Calculated properties

| Compound | Case | Method | Remark | Areal number density of film Sc to electrode Ru contacts [per nm²] | Shortest distance from a film scandium atom to an electrode ruthenium atom [Å] | Mean separation of film Sc and electrode Ru atoms in contact across the interface [Å] |
|---|---|---|---|---|---|---|
| wurtzite Al0.67Sc0.33N(0001) film sandwiched between Ti-terminated TiN(111) electrodes under short-circuit conditions | 8 cation planes thick, ordered alloy with zigzag chains of the rarer cation, rock-salt TiN strained to fit the film, abrupt single-domain model, with Ru in place of the metal of the electrode's first plane at its top interface, polarized toward the top interface, at the interface that the polarization points toward | r²SCAN+rVV10 | not checked against measurements; the electrode is strained by up to 5.6% | 14.5 | 2.78 | 3.25 |